{"formula": "Eu2PdPtGe6", "sg": "Amm2", "xc": "r²SCAN", "density of states within about 0.4 eV of the Fermi level [states/eV per atom]": 0.981, "spin polarisation near the Fermi level [%]": 68.55, "largest spin moment on one atom [μB]": 6.845}
{"formula": "CdIn2SiO6", "sg": "R3", "case": "+1.5% biaxial strain in the (0001) plane", "xc": "B3LYP", "computed band gap [eV]": 3.23}
{"formula": "In2GaAlAs2P2", "sg": "Cm", "xc": "HSE06", "volume [Å³/atom]": 24.2}
{"formula": "AlGa11", "sg": "Cm", "xc": "r2SCAN+SOC", "formation energy [eV/atom]": 0.07}